Computed values

| formula | case | theory | remark | stable charge across the gap of Si0.75Ge0.25 [e] |
|---|---|---|---|---|
| SiO<sub>2</sub>/Si<sub>0.75</sub>Ge<sub>0.25</sub>(110) interface with the Si<sub>0.75</sub>Ge<sub>0.25</sub> strained to Si | Si dangling bond (backed by three Si, a centre of the Pb family) with Sb in place of the Si near the interface, 0.8 Å deep in Si<sub>0.75</sub>Ge<sub>0.25</sub>, measured from interface 2 | r2SCAN meta-GGA | one site in one model; shallow levels aren't counted | 0.00 |